Calculated properties

1. Mg2CdSe2Te(100) surface (Cmc21, orthorhombic), 6.5 Å slab: hybrid DFT (HSE06) γ_surf 0.43 J m⁻²
2. Fe3AlGe, (10-11) film, ≈8-Å-thick layer, indices in the ordered crystal's lattice basis: DFT (PBEsol) density of states within about 0.2 eV of the Fermi energy 0.769 states/eV per atom, spin polarization near the Fermi level -25.03 %, largest local magnetic moment (spin contribution) 2.066 μB